1. zinc-blende ZnSe, +2% uniaxial deformation along [001]: WC me* 0.09 m_e [experiment: unstrained ZnSe (F-43m): electron mass = 0.16 m_e (zone-centre band edge, estimated for 0 K)]
2. tetragonal Mg₂ZnO₃ in #139, +2.25% isotropic strain within the (001) plane: PBE me* 0.28 m_e
3. InAl2P2As in I-4m2, on the lattice of GaAl2P2As: SCAN me* 0.32 m_e
4. rhombohedral GeSiC₂ in #160, +0.8% isotropic strain within the (0001) plane: PBE me* 0.31 m_e
5. matlockite-type PbFI: PBEsol me* 0.36 m_e
6. rhombohedral NaNCO in #160, +1% isotropic strain within the (0001) plane: optB88-vdW me* 0.65 m_e
7. zinc-blende GaP in #216: PBE me* 0.32 m_e [experiment: electron mass = 0.25 m_e (n-type, cyclotron mass, B along [100], pulsed-field cyclotron resonance)]
8. KAsS2 in R-3m: PBEsol me* 0.22 m_e
9. cubic BAs, 5 GPa: GFN1-xTB (tight binding) me* 0.34 m_e
10. ScInN2 in P-4m2: PW91+SOC me* 0.27 m_e
11. cubic K₃Bi, 0.5 GPa: r2SCAN me* 0.11 m_e
12. CaAl2Si2-type BaMg₂As₂: GLLB-SC me* 0.39 m_e
13. wurtzite ZnO in #186, +2.4% isotropic strain within the (0001) plane: PBEsol me* 0.13 m_e [experiment: unstrained ZnO (P63mc): electron mass = 0.24 m_e (298 K)]
14. rhombohedral BeHgS₂ in #160, uniaxial [0001] strain of +3.6%, laterally clamped: PBE me* 0.13 m_e
15. delafossite YCuO₂ in #166: PBE (remark: doubtful) me* 0.73 m_e
16. trigonal BeZnS₂ in #156: PBEsol me* 0.46 m_e